With r²SCAN+rVV10, we obtain for the reaction C11H19O2* + H2 → Hthd + H* at a full inhibitor layer of 2,2,6,6-tetramethyl-3,5-heptanedione (enol) (bound by Hthd + OH* → C11H19O2* + H2O; 1.8 per nm²) on amorphous Al2O3 with 7.2 OH per nm² (1.11 nm² cell) (remark: one patch of a glass that a learned potential made; the slab has a lower form) a length of the H-Al bond created by the reaction, measured in the product of 1.58 Å.